Simulation summary

Calculations on tetragonal Li-Mg-In compound Li2MgIn8 [#123] with r²SCAN yield a shear modulus μ of 12 GPa and a tensile modulus of 33 GPa.
Calculations on AgSn2Sb3 [Cc] with r²SCAN yield a shear modulus μ of 18 GPa and a tensile modulus of 48 GPa.
With r²SCAN+rVV10, we obtain for YAl3Cl12 [P3112] a shear modulus μ of 3 GPa and a tensile modulus of 8 GPa.
Calculations on monoclinic Nb-Ru compound Nb4Ru [#12] with r²SCAN yield a shear modulus μ of 72 GPa and a tensile modulus of 193 GPa.
With r²SCAN+rVV10, we obtain for Sc3ZrCu2 [P4/mmm] a shear modulus μ of 44 GPa and a tensile modulus of 112 GPa.
Calculations on antiperovskite Mg3AsN [Pm-3m] with r²SCAN yield a shear modulus μ of 80 GPa and a tensile modulus of 188 GPa.
Calculations on WZnAl2 [I4/mmm] with r²SCAN yield a shear modulus μ of 120 GPa and a tensile modulus of 290 GPa.
Calculations on monoclinic Al2GaNa4Si3O12Cl [#9] with r²SCAN yield a shear modulus μ of 29 GPa and a tensile modulus of 74 GPa.
Calculations on monoclinic Ni4P3O12 [#14] with r²SCAN+U yield a shear modulus μ of 58 GPa and a tensile modulus of 144 GPa.
With r²SCAN+rVV10, we obtain for orthorhombic strontium gold arsenide Sr2Au3As [#44] a shear modulus μ of 29 GPa and a tensile modulus of 76 GPa.
Calculations on Fe2GeSi [P4/mmm] with r²SCAN yield a shear modulus μ of 85 GPa and a tensile modulus of 228 GPa.
With r²SCAN, we obtain for orthorhombic Mn-Sn compound Mn3Sn2 [#62] a shear modulus μ of 54 GPa and a tensile modulus of 127 GPa.
Calculations on monoclinic vanadium aluminum carbide V8AlC4 [#12] with r²SCAN yield a shear modulus μ of 92 GPa and a tensile modulus of 243 GPa.
Calculations on RbHfSe2 [P-3m1] with r²SCAN+rVV10 yield a shear modulus μ of 29 GPa and a tensile modulus of 74 GPa.
Calculations on Li2CdI4 [I-42m] with r²SCAN+rVV10 yield a shear modulus μ of 6 GPa and a tensile modulus of 15 GPa.
With r²SCAN+rVV10, we obtain for trigonal thallium lead selenide TlPb2Se3 [#164] a shear modulus μ of 16 GPa and a tensile modulus of 43 GPa.
Calculations on NdB [Cmcm] with r²SCAN yield a shear modulus μ of 28 GPa and a tensile modulus of 73 GPa.
Calculations on hexagonal nickel indium antimonide Ni4InSb [#187] with r²SCAN yield a shear modulus μ of 38 GPa and a tensile modulus of 105 GPa.
With r²SCAN+D4, we obtain for ZrVSi [P4/nmm] a shear modulus μ of 78 GPa and a tensile modulus of 202 GPa.
Calculations on orthorhombic barium lanthanum oxide Ba2La2O5 [#55] with r²SCAN yield a shear modulus μ of 25 GPa and a tensile modulus of 66 GPa.
With r²SCAN+rVV10, we obtain for Sc2Ti2O7 [C2/m] a shear modulus μ of 51 GPa and a tensile modulus of 137 GPa.
Calculations on tetragonal Zn4O3S [#121] with r²SCAN yield a shear modulus μ of 40 GPa and a tensile modulus of 108 GPa.
Calculations on MnInO3 [P63cm] with r²SCAN+U yield a shear modulus μ of 69 GPa and a tensile modulus of 184 GPa.
Calculations on monoclinic barium rhodium hydride Ba8Rh2H [#12] with r²SCAN+rVV10 yield a shear modulus μ of 5 GPa and a tensile modulus of 14 GPa.
Calculations on tetragonal zinc manganese oxide ZnMn2O4 [#141] with r²SCAN yield a shear modulus μ of 62 GPa and a tensile modulus of 164 GPa.
Calculations on hexagonal Co-Ga-Al compound CoGa2Al6 [#189] with r²SCAN yield a shear modulus μ of 44 GPa and a tensile modulus of 113 GPa.
Calculations on Mg2Nb2VO8 [C2/c] with r²SCAN+U yield a shear modulus μ of 67 GPa and a tensile modulus of 176 GPa.
Calculations on monoclinic lithium lutetium bromide Li3LuBr6 [#5] with r²SCAN yield a shear modulus μ of 11 GPa and a tensile modulus of 26 GPa.
Calculations on hexagonal Li-Sr-Ga compound LiSrGa4 [#191] with r²SCAN yield a shear modulus μ of 24 GPa and a tensile modulus of 61 GPa.
With r²SCAN, we obtain for Cu3Ga [Fm-3m] a shear modulus μ of 34 GPa and a tensile modulus of 94 GPa.
With GGA-PBEsol, we obtain for V3GeN [Cmcm] a shear modulus μ of 91 GPa and a tensile modulus of 238 GPa.
With r²SCAN+U, we obtain for MgBr2 [P-3m1] a shear modulus μ of 9 GPa and a tensile modulus of 22 GPa.